Crystal, Symmetry, System, Method, Remark, Result
RuV4W, Cmmm, -, TM, -, electronic density of states near the Fermi level (within about 0.2 eV) 0.506 states/eV per atom
AgAl3, Pmmn, "(001) facet, t_film = 11.1 Å", r²SCAN, doubtful, electronic density of states near the Fermi level (within about 0.2 eV) 0.312 states/eV per atom
HfPd2Sn, -, "(110) surface slab, ~9 Å thick, outermost Hf replaced by Zr", rMS-RPBEl, -, electronic density of states near the Fermi level (within about 0.2 eV) 0.603 states/eV per atom
YNbAsO, P4/nmm, "(100) surface, 3.9 Å film", PBEsol, -, electronic density of states near the Fermi level (within about 0.2 eV) 0.523 states/eV per atom
Pd2YZn4, P4_2/mnm, "(100) facet, t_film = 7.3 Å", HSE06, doubtful, electronic density of states near the Fermi level (within about 0.2 eV) 0.471 states/eV per atom
CoTi5, P6_3/mmc, "(10-10) facet, t_film = 4.7 Å", r²SCAN, -, electronic density of states near the Fermi level (within about 0.2 eV) 1.224 states/eV per atom
BaPdAgZn, -, "(11-20) film, about 9 Å thick, with Au for the outermost Ag", r²SCAN, -, electronic density of states near the Fermi level (within about 0.2 eV) 0.336 states/eV per atom
LaPtAlSi2, I4mm, -, HISS, -, electronic density of states near the Fermi level (within about 0.2 eV) 0.267 states/eV per atom
PdRh2Ti3, P4/mmm, -, PBEsol, -, electronic density of states near the Fermi level (within about 0.2 eV) 1.328 states/eV per atom; Hill shear modulus 47.07 GPa; polycrystalline Young's modulus (Hill) 130.7 GPa; elastic tensor component C11 247.8 GPa; elastic tensor component C12 143.7 GPa; elastic tensor component C13 180.6 GPa
RhTa, P4/mmm, "(101) facet, t_film = 18.2 Å", MVS, -, electronic density of states near the Fermi level (within about 0.2 eV) 0.725 states/eV per atom
C6Hf2Nb3Ti, C2/m, "(100) facet, t_film = 9.5 Å", vdW-DF-C09, doubtful, electronic density of states near the Fermi level (within about 0.2 eV) 0.442 states/eV per atom
PRuSr, P4/nmm, "(100) facet, t_film = 6.0 Å", HSE06, -, electronic density of states near the Fermi level (within about 0.2 eV) 0.540 states/eV per atom